DFT results

β-Si₃N₄ (space group P6₃/m), complex formed by an oxygen substitutional on nitrogen and a nitrogen vacancy, defect charge +1, electron spin 1/2, sites N (CN 3, ⟨N–Si⟩ = 1.73 Å) and N (CN 3, ⟨N–Si⟩ = 1.74 Å), point symmetry close to Cs
functional: HSE06
remark: this charge is never the stable one
net unpaired spin on all nitrogen atoms combined: 0.31 electrons
net unpaired spin on all oxygen atoms combined: 0.04 electrons
net unpaired spin on all silicon atoms combined: 0.66 electrons